Simulation summary

[PBEsol+DMFT] Sc2TiN3 [P-3m1, no. 164]: highest long-lived on-site d-electron moment in the paramagnetic (PM) phase = 0.089 Bohr magnetons, instantaneous d-shell moment (maximum over sites) = 1.370 Bohr magnetons, effective mass enhancement = 1.118
[PBEsol+DMFT] TaNiSi [P-6m2, no. 187]: highest long-lived on-site d-electron moment in the paramagnetic (PM) phase = 0.045 Bohr magnetons, instantaneous d-shell moment (maximum over sites) = 1.003 Bohr magnetons, effective mass enhancement = 1.100
[PBEsol+DMFT] ScTi [P-3m1, no. 164], 2 + 2 superlattice: highest long-lived on-site d-electron moment in the paramagnetic (PM) phase = 0.165 Bohr magnetons, instantaneous d-shell moment (maximum over sites) = 1.678 Bohr magnetons, effective mass enhancement = 1.093
[PBEsol+DMFT] TaMnTe4 [P2/m, no. 10]: highest long-lived on-site d-electron moment in the paramagnetic (PM) phase = 3.604 Bohr magnetons, instantaneous d-shell moment (maximum over sites) = 3.751 Bohr magnetons
[PBEsol+DMFT] RhCd2Zn3 [P4/mmm, no. 123]: highest long-lived on-site d-electron moment in the paramagnetic (PM) phase = 0.077 Bohr magnetons, instantaneous d-shell moment (maximum over sites) = 1.023 Bohr magnetons, effective mass enhancement = 1.065
[PBEsol+DMFT] MoAl [Pm-3m, no. 221]: highest long-lived on-site d-electron moment in the paramagnetic (PM) phase = 0.427 Bohr magnetons, instantaneous d-shell moment (maximum over sites) = 1.854 Bohr magnetons, effective mass enhancement = 1.316
[PBEsol+DMFT] MnRhBi [F-43m]: highest long-lived on-site d-electron moment in the paramagnetic (PM) phase = 3.903 Bohr magnetons, instantaneous d-shell moment (maximum over sites) = 4.003 Bohr magnetons
[PBEsol+DMFT] Rh2Pt [Immm, no. 71]: highest long-lived on-site d-electron moment in the paramagnetic (PM) phase = 0.164 Bohr magnetons, instantaneous d-shell moment (maximum over sites) = 1.313 Bohr magnetons, effective mass enhancement = 1.193
[PBEsol+DMFT] Co2Ni3Cu [P4/mmm, no. 123]: highest long-lived on-site d-electron moment in the paramagnetic (PM) phase = 1.116 Bohr magnetons, instantaneous d-shell moment (maximum over sites) = 1.694 Bohr magnetons, effective mass enhancement = 2.579
[PBEsol+DMFT] rutile-type RuO2, +1.5% uniaxial strain along [100], other dimensions held: highest long-lived on-site d-electron moment in the paramagnetic (PM) phase = 0.746 Bohr magnetons, instantaneous d-shell moment (maximum over sites) = 1.693 Bohr magnetons, effective mass enhancement = 1.800
[PBEsol+DMFT] Ti2PtS2Se4 [P3m1, no. 156], on the lattice of Sn2PtS2Se4: highest long-lived on-site d-electron moment in the paramagnetic (PM) phase = 0.132 Bohr magnetons, instantaneous d-shell moment (maximum over sites) = 1.431 Bohr magnetons
[PBEsol+DMFT] MnSeF [P3m1], +1.5% shear strain between [11-20] and [1-100]: highest long-lived on-site d-electron moment in the paramagnetic (PM) phase = 4.512 Bohr magnetons, instantaneous d-shell moment (maximum over sites) = 4.577 Bohr magnetons
[PBEsol+DMFT] K2NiF4-type Sr2CrO4: highest long-lived on-site d-electron moment in the paramagnetic (PM) phase = 1.804 Bohr magnetons, instantaneous d-shell moment (maximum over sites) = 2.300 Bohr magnetons, effective mass enhancement = 3.455
[PBEsol+DMFT] Zr3NiO [Cmcm, no. 63], +1% biaxial strain in the (001) plane: highest long-lived on-site d-electron moment in the paramagnetic (PM) phase = 0.055 Bohr magnetons, instantaneous d-shell moment (maximum over sites) = 1.060 Bohr magnetons, effective mass enhancement = 1.059
[PBEsol+DMFT] SrRhGe3 [I4mm, no. 107]: highest long-lived on-site d-electron moment in the paramagnetic (PM) phase = 0.048 Bohr magnetons, instantaneous d-shell moment (maximum over sites) = 1.136 Bohr magnetons, effective mass enhancement = 1.027
[PBEsol+DMFT] ZrTi2O [Cmmm]: highest long-lived on-site d-electron moment in the paramagnetic (PM) phase = 0.089 Bohr magnetons, instantaneous d-shell moment (maximum over sites) = 1.595 Bohr magnetons, effective mass enhancement = 1.143
[PBEsol+DMFT] Co2Pt3Cu [P4/mmm, no. 123]: highest long-lived on-site d-electron moment in the paramagnetic (PM) phase = 1.462 Bohr magnetons, instantaneous d-shell moment (maximum over sites) = 1.855 Bohr magnetons, effective mass enhancement = 3.078
[PBEsol+DMFT] CMo2 [P-3m1, no. 164], +1.5% biaxial strain in the (10-10) plane: highest long-lived on-site d-electron moment in the paramagnetic (PM) phase = 0.075 Bohr magnetons, instantaneous d-shell moment (maximum over sites) = 1.751 Bohr magnetons, effective mass enhancement = 1.109
[PBEsol+DMFT] Ni2CuAl3 [P2/m, no. 10]: highest long-lived on-site d-electron moment in the paramagnetic (PM) phase = 0.013 Bohr magnetons, instantaneous d-shell moment (maximum over sites) = 0.922 Bohr magnetons, effective mass enhancement = 1.101
[PBEsol+DMFT] Mo, +0.8% biaxial strain in the (111) plane: highest long-lived on-site d-electron moment in the paramagnetic (PM) phase = 0.087 Bohr magnetons, instantaneous d-shell moment (maximum over sites) = 1.750 Bohr magnetons, effective mass enhancement = 1.103
[PBEsol+DMFT] Ag2CoSn [P63/mmc, no. 194], on the lattice of Mg2CoSn: highest long-lived on-site d-electron moment in the paramagnetic (PM) phase = 0.723 Bohr magnetons, instantaneous d-shell moment (maximum over sites) = 1.494 Bohr magnetons, effective mass enhancement = 2.123
[PBEsol+DMFT] GaVO4 [Cmcm, no. 63]: highest long-lived on-site d-electron moment in the paramagnetic (PM) phase = 0.000 Bohr magnetons, instantaneous d-shell moment (maximum over sites) = 1.474 Bohr magnetons
[PBEsol+DMFT] 2H-BaNiO3 [P63/mmc, no. 194]: highest long-lived on-site d-electron moment in the paramagnetic (PM) phase = 0.030 Bohr magnetons, instantaneous d-shell moment (maximum over sites) = 1.181 Bohr magnetons
[PBEsol+DMFT] CaMnCr4Se8 [F-43m], +0.5% uniaxial strain along [111]: highest long-lived on-site d-electron moment in the paramagnetic (PM) phase = 4.797 Bohr magnetons, instantaneous d-shell moment (maximum over sites) = 4.819 Bohr magnetons
[PBEsol+DMFT] Y3Pd2Al [P4/mmm, no. 123]: highest long-lived on-site d-electron moment in the paramagnetic (PM) phase = 0.010 Bohr magnetons, instantaneous d-shell moment (maximum over sites) = 0.747 Bohr magnetons, effective mass enhancement = 1.005
[PBEsol+DMFT] Hf2Mn3Ir [R-3m, no. 166], -1% biaxial strain in the (11-20) plane (remark: not the ground state): highest long-lived on-site d-electron moment in the paramagnetic (PM) phase = 2.028 Bohr magnetons, instantaneous d-shell moment (maximum over sites) = 2.757 Bohr magnetons
[PBEsol+DMFT] Hf3TiRh2 [P4mm]: highest long-lived on-site d-electron moment in the paramagnetic (PM) phase = 0.098 Bohr magnetons, instantaneous d-shell moment (maximum over sites) = 1.609 Bohr magnetons, effective mass enhancement = 1.087
[PBEsol+DMFT] LiCrO2 [P2/c, no. 13]: highest long-lived on-site d-electron moment in the paramagnetic (PM) phase = 2.874 Bohr magnetons, instantaneous d-shell moment (maximum over sites) = 3.022 Bohr magnetons
[PBEsol+DMFT] Pd3WSe5 [R3, no. 146]: highest long-lived on-site d-electron moment in the paramagnetic (PM) phase = 0.026 Bohr magnetons, instantaneous d-shell moment (maximum over sites) = 0.825 Bohr magnetons, effective mass enhancement = 1.029
[PBEsol+DMFT] Sr2CuZnO4 [P4/mmm, no. 123], +2% biaxial strain in the (001) plane: highest long-lived on-site d-electron moment in the paramagnetic (PM) phase = 0.721 Bohr magnetons, instantaneous d-shell moment (maximum over sites) = 0.909 Bohr magnetons
[PBEsol+DMFT] NiAs-type NbS, +2% uniaxial strain along [1-100]: highest long-lived on-site d-electron moment in the paramagnetic (PM) phase = 0.123 Bohr magnetons, instantaneous d-shell moment (maximum over sites) = 1.695 Bohr magnetons, effective mass enhancement = 1.129
[PBEsol+DMFT] L21 MnCo2Si, +4.5% biaxial strain in the (110) plane, other dimensions held: highest long-lived on-site d-electron moment in the paramagnetic (PM) phase = 3.463 Bohr magnetons, instantaneous d-shell moment (maximum over sites) = 3.635 Bohr magnetons